Calculated properties

formula; symmetry; case; experiment; functional; ΔH_f [eV per atom]
Ba1 Rh1 Si1; P4/nmm; -; -; DFT (r2SCAN); -0.8
RbAu3Te2; P-3m1; -; -; r2SCAN+rVV10; -0.3
B1 Cs1 Hg1 O3; P213; -; -; hybrid DFT (HSE06); -1.6
Cr3 Sc2 Si4; Pnma; -; -; DFT (r2SCAN); -0.5
α-zirconium nitride bromide; -; -; -; DFT (r2SCAN); -1.9
Cu3 Li2 Na1 Te3; Imm2; -; -; hybrid DFT (HSE06); -0.7
Al1 As1 In2 Te3; Pmm2; -; -; hybrid DFT (HSE06); -0.4
tetragonal LiYO2; I41/amd; -; -; r2SCAN+rVV10; -3.2
LiSr2Fe2N3; C2/c; -; -; DFT (r2SCAN); -0.7
Sr2AgAs2H; P3m1; -; -; DFT (r2SCAN); -0.8
MgOsZnH6; F-43m; -; -; r2SCAN+D3; -0.2
Tl2ZnTe2; Ibam; -; -; r2SCAN+rVV10; -0.4
GaSi2N2; P-3m1; -; -; DFT (PBEsol); -0.6
rock-salt KBr; Fm-3m; -; formation enthalpy -393.8 kJ/mol (single crystal, 298.15 K, solution calorimetry); hybrid DFT (HSE06); -1.9
H6 Tc1 Y2; Fm-3m; no spin; -; DFT (r2SCAN); -0.6
hexagonal trilithium antimonide; -; -; -; hybrid DFT (HSE06); -0.7